Computed values

Q: What does r²SCAN give for ordered YCoSi$_{0.25}$Ge$_{0.75}$ (space group #107)?
A: The electronic density of states near the Fermi level (within about 0.4 eV) is 0.766 states/eV per atom and the highest Γ-point phonon frequency of the simulation cell is 353.1 1/cm.

Task: estimate the PBEsol result for CdHfN$_2$ (space group #141).
Answer: average electron effective mass 0.21 m_e

Q: What does PET-OMat-S (machine-learned potential) give for HfV$_2$AlIn$_3$ (space group #42)?
A: The Hill-averaged shear modulus G$_H$ is 50.80 GPa, the Young's modulus (Voigt–Reuss–Hill average) is 130.5 GPa, the highest Γ-point phonon frequency of the simulation cell is 307.0 1/cm, the ΔH$_{mix}$ relative to HfV$_2$In$_4$ (I4/mmm) and HfV$_2$Al$_4$ (I4/mmm) is 23.77 meV atom⁻¹, the ν$_{VRH}$ is 0.284 and the longitudinal acoustic velocity (polycrystalline average) is 4.527 km s⁻¹.

Q: What does TM give for BaInGa3 (space group I-4m2)?
A: The formation energy is -0.5 eV atom⁻¹.

Task: estimate the TM result for SrLa$_2$YRu (space group #123).
Answer: electronic density of states near the Fermi level (within about 0.2 eV) 1.092 states/eV per atom

Q: What does rev-vdW-DF2 give for Hf2In2N (space group R-3m)?
A: The formation energy is -0.9 eV atom⁻¹.

Task: estimate the HSE06 result for CoMn2Ni (space group P4/mmm) (on the lattice of CoPt2Ni).
Answer: frequency of the lowest Γ-point optical mode (negative values denote imaginary frequencies) 167.8 1/cm

Q: What does Stillinger-Weber (force field) give for Cd$_5$ZnSTe$_5$ (space group #156)?
A: The incompressibility is 47 GPa.